PBE0-D3(BJ) on r2SCAN+rVV10 geometries predicts that the reaction Ge-Ge + H2S → Ge-SH + H-Ge of one molecule with one Ge-Ge bond in glassy GeSe (bond length 2.6 Å at one typical site, Ge under attack bonded to 3 Se and 1 Ge, leaving Ge to 2 Se and 1 Ge, inclined 94° and 103° to the bond) (remark: a learned potential made the glass; the attacked bond doesn't fully break) has a calculated HOMO–LUMO gap of the transition-state cell at Γ of 1.97 eV and a calculated zone-centre energy gap of the cell at the product geometry of 1.86 eV. rev-vdW-DF2 predicts that BH on Ir(100) has a net Bader charge of the adsorbate of 0.14 e, a work function change upon adsorption at one adsorbate per 1.19 nm² of 0.03 eV and a highest harmonic wavenumber of the adsorbate of 2456 cm⁻¹. r2SCAN+rVV10 gives an N atom (in CH6AlN2; bonded to H, N and Al; accepting an H bond from O) of the adsorbed product of the step O-AlMe2* + N2H4 → O-AlMe(NHNH2)* + CH4 (earlier: AlMe3 monomer binds at O-H and loses Me as CH4) on α-cristobalite SiO2(101) with 4.9 single silanols per nm² (coverage 0.61 per nm²) (remark: the product may have lower forms) an internuclear distance of the nitrogen-hydrogen bond of 1.01 angstrom, a bond length d(N-N) of 1.45 angstrom, an internuclear distance of the nitrogen-aluminum bond of 1.88 angstrom, a d(H···A) of the H-bond accepted from O of 1.87 angstrom and a z − z(top heavy atom of the adsorbate-free surface) of 1.1 angstrom. r2SCAN molecular dynamics gives one impact of a neutral 25 eV Ar atom on Si(111), with one H on each top Si atom, after 7.8 exchanges per nm² of H for F (incident along the normal, aimed at a point 0.1 Å from the highest Si atom, on a line that passes 0.10 Å from F 1.6 Å above the top and 0.10 Å from Si at the top, slab at 0 K, depths below the host's highest atom, negative above it) (remark: one trajectory, not a mean) a slab kinetic energy at 342.7 fs of 2.87 eV and a slab kinetic energy at 510.7 fs of 2.13 eV. B3LYP-D4/C-PCM predicts that the third transition state in the aqueous cleavage of the Si-Si bond of Si(OH)-Si at a corner of a ten-atom cage cut from silicon and capped with H, as on a (111) face (a cluster model of silicon) by NH2O⁻ (3 further explicit waters, etchant at 1 mol/L, associative path; at this point: H transfer) has a length of the Si–Si bond to the leaving group of 4.126 angstrom and an imaginary frequency magnitude of 822 cm⁻¹. HSE06 ΔSCF on r2SCAN+rVV10 geometries gives an Al atom (bonded to 2 C and Cl, and to As of the surface) of intact adsorbed AlMe2Cl on bare GaAs(110) (coverage 0.74 per nm²) (remark: its lab check passed, but had no case like this; its calibration, in a metal, may not carry over) an Al 2p3/2 core-level binding energy (CLBE, from the surface's pre-adsorption vacuum level, aligned to one measured peak) of 78.07 eV. harmonic transition-state theory on r2SCAN+rVV10//rev-vdW-DF2 gives the elementary step SiH3I* + * → SiH3* + I* on Mo5Si3(110) with Si termination (remark: the same calculation in rev-vdW-DF2 missed its lab check on barriers; it probably has a faster way to split; only an estimate, as no saddle converged) a lg(k_fwd/s⁻¹) at 200 °C of 8.2, a lg(k_fwd/s⁻¹) at 300 °C of 8.9, a lg(k_fwd/s⁻¹) at 400 °C of 9.4, a log10 of the reverse reaction rate per site in s⁻¹ at unit coverages and 300 °C of -1.4 and a log10 γ at 300 °C, γ = reaction probability per gas-surface collision of 0.0. transition-state theory on r2SCAN+rVV10 predicts that the reaction Ga(C2H5)3(g) + H* → Ga(C2H5)2* + C2H6(g) (exchange with a surface group; the molecule's C atom bonds to the surface group's H atom, and the rest of the molecule stays on the surface) at a surface N atom on InN(000-1) with adsorbed H (fractional H surface coverage 0.75, slab supercell with 1.30 nm² surface area per side) (remark: not checked against measurements) has a lg(k/s⁻¹), adsorbed state → TS, at 400 °C of 3.4, a lg(k/s⁻¹), adsorbed state → TS, at 550 °C of 5.3 and a lg(k/s⁻¹), adsorbed state → TS, at 700 °C of 6.5. rev-vdW-DF2 on r2SCAN+rVV10 geometries gives GaSe monolayer, free-standing, with one top-side Se point vacancy and one V atom (remark: the same calculation in r2SCAN+rVV10 missed its lab check) an adsorption energy at the most stable site, relative to the isolated atom (positive = bound) of 4.71 eV, a saddle-point energy for permeation relative to the free atom of -2.16 eV, an energy change from an adatom on the pristine sheet to the most stable site of -3.35 eV and an energy at the top of the pass-through path measured from the adatom state on the pristine monolayer of -0.80 eV. RPBE//rev-vdW-DF2 predicts that the reaction Mo5Si3(s) + MoBr4(g) → 2 Mo3Si(s) + SiBr4(g) (remark: this method missed its lab check, putting depositions too far uphill) has an electronic reaction energy ΔEr of -1.00 eV, a ΔG_rxn (200 °C, each gas at 1 bar) of -0.79 eV, a ΔG_rxn (300 °C, each gas at 1 bar) of -0.75 eV and a ΔG_rxn (400 °C, each gas at 1 bar) of -0.70 eV. r²SCAN gives substitutional Zn on the Hf site in zircon-type HfSiO4 (M_tot = 0 μ_B at q = 0, M_tot = 1 μ_B at q = -1, metastable state at q = -1) (remark: the spin is unsure; one charge is never the lowest (negative U); less sure for a partly filled level; such values missed their lab check) a ΔE_rel at q = -1, initial geometry q = 0 of 4.63 eV. r²SCAN gives Zn-doped 3C-SiC (F-43m) with 3.12% of the C sites substituted (1.5×10²¹ cm⁻³) (neutral dopants arranged periodically, fixed undoped r2SCAN cell, without spin-orbit interaction) (remark: not checked against measurements; one dopant per cell can't show mixed charge states) a number of free carriers per dopant atom in the host bands of 0.00.